When the etch reaction 1/2 In2O3(s) + 3 HCl(g) + 2 N2H4(g) → InCl3(N2H4)2(g) + 1.5 H2O(g) of bulk crystalline In2O3 (space group Ia-3) is calculated with ωB97M-V//r2SCAN+rVV10 (remark: only r2SCAN+rVV10 has a lab check's verdict), the overall reaction energy per atom removed is -2.53 eV.

When tantalum-doped TiO2 (anatase) with titanium vacancies (Ti sites per 16 f.u.: 4 substituted, 1 empty) (lowest arrangement found, stress-free, space group C2, the ideal anatase cell's axes a ≤ b, single domain at 0 K and fixed strain) is calculated with DFT (PBEsol) (remark: the same calculation in r2SCAN+rVV10 missed its lab check; a very soft mode makes the permittivity uncertain along one axis; functionals disagree over twofold along one direction; functionals disagree on whether it's polar), the average static permittivity ⟨ε_s⟩ is 137, the static relative permittivity along the a axis is 193, the b-axis static dielectric constant is 193 and the static k value in the c direction is 25.3.

We ran LC-ωPBE-D3(BJ)/SMD//B3LYP-D4 with no outer waters on the equilibrium [CoCl2(H2O)4](aq) + Cl⁻(aq) ⇌ [CoCl3(H2O)3]⁻(aq) + H2O (remark: the same calculation in ωB97M-V/SMD missed its lab check; the method's mean absolute error on like measurements is 8.8 log units) and found that its log₁₀ K_bind (25 °C) is 4.6.

When the TaCl5 adsorption complex on O-terminated TiN(111), with the O overlayer continuing the N sublattice at 1 ML and one third of its atoms bonded to H (coverage 1.08 per nm², intact) is calculated with r2SCAN+rVV10 (remark: not checked against measurements; an idealized termination; a bond of the surface opens), the binding energy to the surface (negative if bound) is -1.10 eV.

We ran DD-r2SCAN on a Te_O center in beta-gallium oxide (space group C2/m, no. 12) (on the O site with 3 Ga neighbours at a mean 1.91 Å, net spin 1 μB at charge +5 and 0 μB at charge +4) (remark: it has rearranged away from the named sites; one charge is never the lowest (negative U); the same atoms are lower as another defect; an unsure charge correction; the host also self-traps holes; such values missed their lab check) and found that its E_em for hole capture at q = +4 (vertical, if radiative) is 0.39 eV and its optical ionization energy (vertical) for hole detrapping from charge +5 is 3.16 eV.

We ran r2SCAN meta-GGA on an O atom (bonded to 3 Ga; 3.60 Å from the defect) at interstitial H (charge +1; as a hydroxyl; nearest metals Ga at 2.5 Å, Ga at 2.5 Å, Zn at 2.6 Å, Zn at 2.9 Å and Ga at 3.1 Å) in amorphous Ga-Zn oxide (Ga:Zn = 5:1) (remark: not checked against measurements; a learned potential made the glass; without the cell's charged background, about 0.2 eV higher per unit of positive charge; with the core hole its sign may differ) and found that its initial-state contribution to the O 1s binding energy shift from the average over O atoms in the defect-free film is 0.17 eV and its initial-state chemical shift of the O 1s XPS binding energy from the same atom's defect-free value is 0.15 eV.

When the reaction CH2NH* → CHNH* + H* on Rh(111) is calculated with RPBE//rev-vdW-DF2 (remark: not checked against measurements), the reaction energy with each species adsorbed separately is -0.16 eV.

We ran RPBE//rev-vdW-DF2 on the reaction SiHOH* → SiOH* + H* on Mo(111) and found that its reaction barrier measured from the adsorbed reactant is 0.13 eV.

When a freestanding HfO2 membrane with (111) faces and 5 cation layers, derived from the polar oIII polymorph (Pca2_1) (polar axis c, with 1 HF taken up on each face per 45 Å² cell) is calculated with r2SCAN on r2SCAN+rVV10 geometries (remark: not checked against measurements; includes the effect of the field from its faces' net charge), the slab energy in excess of the bulk crystal and free HF at 0 K, divided by the total area of both surfaces is 0.716 J/m2, the E_form from bulk monoclinic P21/c and free molecular HF at 0 K is 262.3 meV per cation and the mean HF uptake energy per molecule, relative to the adsorbate-free film (negative if downhill) is -2.204 eV.

We ran RPBE ΔSCF on r2SCAN+rVV10 geometries on a Si atom (in C3H9Si; bonded to 3 C, and to Si of the surface) of reacted SiMe3F (split into C3H9Si (on Si) and F (on Si)) on pristine NiSi(010) in the Pnma setting with b as the smallest lattice parameter (coverage 0.89 per nm²) (remark: not checked against measurements; the thin slab distorts; the surface is metastable, as it has a lower form; other products may be lower) and found that its core-level Si 2p3/2 binding-energy shift (relative to Si bonded to F and 3 C in gaseous SiMe3F, after adding the adsorbate-free surface's work function) is -2.91 eV.

When Mo-substitutional Nb in freestanding ML 2H-MoSe2 is calculated with r2SCAN+rVV10 (remark: such values missed their lab check), the (0/-) defect level above the top of the valence band is 0.44 eV, the (0/-) defect level below the bottom of the conduction band is 1.13 eV and the CTL (0/-1) w.r.t. vacuum is -5.14 eV.

When a single interstitial Cu atom in a-SiOCN:H with 11% H (charge +1, Fermi level at mid-gap, mean over cells' lowest sites) is calculated with r2SCAN meta-GGA (remark: not checked against measurements; the glass is a bond-switching model), the E_sol vs. bulk Cu is 2.10 eV and the dissolution energy with respect to a free Cu atom is -1.80 eV.